Calculated properties

1. CSi3 [P3m1, trigonal], P-for-C substitution (site 1 of 2), substitution level 1/8: DFT-r2SCAN substitution energy E_sub -0.24 eV
2. Rh3Al [P63/mmc], Cd substituting for Al, 1 in 6: DFT-r2SCAN (remark: doubtful) substitution energy E_sub 2.39 eV
3. NaLiAl2O4 [C2/m], Ag substituting for Na, 1 in 4: SevenNet-l3i5 (machine-learned potential) substitution energy E_sub 3.62 eV
4. Ta3Ge5Si [C2, monoclinic], Zr-for-Ta substitution (next to 7 Ge and 3 Si), substitution level 1/9: DFT-PBEsol substitution energy E_sub -0.91 eV
5. MoNbS4 [Cm, monoclinic], As-for-S substitution (site 1 of 4), substitution level 1/24: r2SCAN+D3(BJ) substitution energy E_sub 2.11 eV
6. GaZnPS [R3m, rhombohedral], Se-for-S substitution, substitution level 1/7: DFT-r2SCAN substitution energy E_sub 0.30 eV
7. SiSn [R-3m, rhombohedral], Sb-for-Si substitution, substitution level 1/14: DFT (LDA) (remark: doubtful: it includes the strain energy of another functional's geometry) substitution energy E_sub 0.08 eV
8. CuBa2HgO4 [P4/mmm, tetragonal], La-for-Ba substitution, substitution level 1/8: PET-OMAD-S (machine-learned potential) substitution energy E_sub 0.17 eV
9. ScPO4 [I-4, tetragonal], Zn-for-Sc substitution, substitution level 1/4: DFT-PBE substitution energy E_sub 7.52 eV
10. W4S7Se [P3m1, trigonal], Bi-for-S substitution (site 7 of 7), substitution level 1/21: vdW-DF-cx (remark: doubtful: it includes the strain energy of another functional's geometry) substitution energy E_sub 3.34 eV
11. CuPt-ordered AlGaAs2, Se-for-As substitution (next to 1 Al and 3 Ga), substitution level 1/14: DFT-r2SCAN (remark: doubtful: it includes the strain energy of another functional's geometry) substitution energy E_sub 0.71 eV
12. In2S3 [R-3c, rhombohedral], Ge-for-In substitution, substitution level 1/12: DFT-PBE (remark: doubtful: it includes the strain energy of another functional's geometry) substitution energy E_sub 1.30 eV
13. IrTi3Si4 [Pm, monoclinic], Ge-for-Si substitution (site 1 of 4), substitution level 1/16: DFT-PBEsol substitution energy E_sub 0.47 eV
14. AlInSc2O6 [R3, rhombohedral], Sn-for-Al substitution, substitution level 1/4: PET-OMat-S (machine-learned potential) substitution energy E_sub 4.25 eV
15. GeSb2Te4 [R-3m, rhombohedral], Sn-for-Sb substitution, substitution level 1/8: AM05 (remark: doubtful: it includes the strain energy of another functional's geometry) substitution energy E_sub -0.34 eV
16. Ti2GaCuO6 [R3, rhombohedral], In-for-Ga substitution, substitution level 1/4: SevenNet-0 (machine-learned potential) substitution energy E_sub 0.51 eV
17. WNbTaP3 [P3m1, trigonal], Pb-for-Ta substitution, substitution level 1/4: DFT-PBE substitution energy E_sub 5.67 eV
18. SnZrS4 [P-3m1, trigonal], Ti-for-Zr substitution, substitution level 1/4: MACE-MPA-0+D3(BJ) (machine-learned potential) substitution energy E_sub 0.98 eV
19. Cu4SbAs [P4mm], Ga substituting for As, 1 in 4: DFT-PBE substitution energy E_sub -0.06 eV
20. Heusler AlRu2Ti [Fm-3m, cubic], Pt-for-Ru substitution, substitution level 1/16: rev-vdW-DF2 (remark: doubtful: it includes the strain energy of another functional's geometry) substitution energy E_sub -1.47 eV
21. VNa3O4 [I-42m, tetragonal], Zr-for-vanadium substitution, substitution level 1/4: DFT-PBE substitution energy E_sub 1.83 eV
22. BiSbSe2Te [Cm, monoclinic], P-for-Se substitution (site 1 of 4), substitution level 1/12: rev-vdW-DF2 substitution energy E_sub 1.33 eV
23. Nb2Ti2CN3 [I4/mmm, tetragonal], B-for-N substitution (next to 2 Nb and 4 Ti), substitution level 1/12: DFT-PBE (remark: doubtful: it includes the strain energy of another functional's geometry) substitution energy E_sub 1.68 eV
24. Ge3Si5 [P3m1, trigonal], B-for-Si substitution (site 3 of 5), substitution level 1/20: DFT (LDA) substitution energy E_sub 0.79 eV